Calculated properties

V_O+N near the a-Al2O3/ZnO(11-20) interface, distance from interface 1 into the ZnO: 0.5 Å
functional: HISS
remark: one site in one model; not checked against measurements
passivation reaction energy (negative if exothermic) exchanging atoms with N2 molecules (Fermi level at mid-gap of ZnO): 2.08 eV
passivation reaction energy (negative if exothermic) from NH3, releasing 3/2 H2 (Fermi level at mid-gap of ZnO): 3.31 eV